Calculated properties

Ga4In3AsSb6 (Cm), neutral In-on-Sb antisite (In_Sb) (site 1 of 6), calculated in a cell of 42 atoms | vdW-DF-cx (remark: doubtful) | cell spin magnetic moment 0.243 μ_B | maximum local spin moment 0.062 μ_B